First-principles data

Compound; Space group; System; Theory; Result; experimental value
Ta4Cr; I4/m; -; DFT (r2SCAN); "optical reflectivity R at 450 nm 53 %; optical reflectivity R at 550 nm 51 %; optical reflectivity R at 633 nm 53 %; optical reflectivity R at 650 nm 54 %"; -
Na2Ru(OH)6; P-3, No. 147; -; r2SCAN+rVV10; "E above hull 11 meV atom⁻¹; E_coh per atom 3.95 eV/atom; density 3.14 g/cc"; -
Sc2IrGe2; C2/m, No. 12; -; DFT (r2SCAN); "bare Drude plasma energy 2.93 eV; minimum unscreened plasma energy over polarizations 2.27 eV; position of the lowest plasmon resonance 17.43 eV; solar absorptance αs (opaque) 50 %; visible light transmission (VLT) through a 10 nm film 24 %; width of the hyperbolic region 0.00 eV"; -
C12H14CuN4O4; P21, No. 4; -; r2SCAN+rVV10; "shear elastic modulus 5.4 GPa; Young's modulus E 14.5 GPa; Poisson's ratio ν 0.34; density 1.72 g/cc; inverse volume compressibility 10.7 GPa; A^U 4.0"; -
LiCu2F5; Cmcm, No. 63; -; DFT (r2SCAN); "E above hull 49 meV atom⁻¹; E_coh per atom 3.84 eV/atom; density 3.98 g/cc"; -
juangodoyite Na2Cu(CO3)2; -; -; DFT (r2SCAN); "shear elastic modulus 21.1 GPa; Young's modulus E 55.8 GPa; Poisson's ratio ν 0.32; density 3.01 g/cc; inverse volume compressibility 48.7 GPa; A^U 0.91"; density 2.984 g/cm³ (juangodoyite, powder, calculated from X-ray cell)
Rh3AuZn4; Pmmm, No. 47; -; DFT (r2SCAN); "plasma frequency 5.21 eV; rms Fermi velocity ⟨v_F²⟩^(1/2) 7.17 ×10⁵ m/s; ρ0λ product 14.1 ×10⁻¹⁶ Ω m²; smallest principal plasma frequency 5.08 eV; maximum plasma frequency 5.33 eV; resistivity–mean free path product along the best axis 13.2 ×10⁻¹⁶ Ω m²"; -
zirconium(IV) oxide; C2/m, No. 12; -; DFT (r2SCAN); "Zr 4d orbital occupancy per atom 1.7; DOS-weighted average of E − E_VBM over occupied Zr 4d states -2.82 eV; O 2p orbital occupancy per atom 4.9; DOS-weighted average of E − E_VBM over occupied O 2p states -1.84 eV"; -
CsYZn2Cl8; R-3, No. 148; -; r2SCAN+rVV10; valence-band hole effective mass within the ab plane 5.8 m0; -
CaAg6Zn6; Immm, No. 71; -; DFT (r2SCAN); "C_abs/V of a small sphere in water (400–700 nm) 17 μm²/μm³; C_abs/V of a small sphere in water (700–1350 nm) 2.2 μm²/μm³"; -
C3H15Mo3N3S4; P-1, No. 2; -; r2SCAN+rVV10; "E above hull 95 meV atom⁻¹; E_coh per atom 4.06 eV/atom; density 2.80 g/cc"; -
BaSrNiGe; R3m, No. 160; -; r2SCAN+rVV10; E_f -0.4 eV/atom; -
Sr3In2(PO4)4; P21/c, No. 14; -; DFT (r2SCAN); "elastic stiffness C44 26.5 GPa; elastic stiffness C55 47.2 GPa; elastic stiffness C66 60.3 GPa; elastic stiffness C15 5.0 GPa; elastic stiffness C25 16.5 GPa; elastic stiffness C35 -1.9 GPa"; -
LaYRh2Ga2; P-3m1; -; DFT (r2SCAN); "C_abs/V of a small sphere in water (400–700 nm) 19 μm²/μm³; C_abs/V of a small sphere in water (700–1350 nm) 5.6 μm²/μm³"; -
SrMgRhSn2; P4/nmm; 119Sn Mössbauer spectrum; DFT (r2SCAN); average isomer shift relative to CaSnO3 or SnO2 1.82 mm/s; -
Cu5(NH3)4(CN)6; P21/c, No. 14; -; r2SCAN+rVV10; "elastic stiffness C44 8.3 GPa; elastic stiffness C55 18.5 GPa; elastic stiffness C66 5.3 GPa; elastic stiffness C15 7.1 GPa; elastic stiffness C25 29.3 GPa; elastic stiffness C35 12.6 GPa"; -